When YAl3N4 in Pm-3m (at the lattice parameters of ScAl3N4) is calculated with HSE06, the calculated Eg is 2.99 eV.
When Sb2CO5 in Imm2 (at a pressure of 4.5 GPa) is calculated with PBE+D3(BJ), the calculated Eg is 1.07 eV.
When Ca3BiPO8 in R3m is calculated with HSE06, the calculated Eg is 3.11 eV.
When unstrained SnS (orthorhombic, Pnma) is measured, the band gap is 1.1 eV (approximate). When stannous sulfide (SnS) in Pnma (-2.4% (010) biaxial strain) is calculated with revPBE, the calculated Eg is 0.65 eV.
When Li2ClBr in P3m1 (+1% biaxial strain in the (0001) plane) is calculated with RPBE, the calculated Eg is 5.53 eV.
We ran PBE on Pb3HfTi2O9 in P4mm and found that its calculated Eg is 1.82 eV.
We ran r2SCAN+rVV10 on ordered Sn0.5Si0.5O2 in P6_3mc and found that its calculated Eg is 3.74 eV.
When CrGeTe2 in Pnnm (+0.8% (001) biaxial strain) is calculated with BLYP, the calculated Eg is 0.00 eV.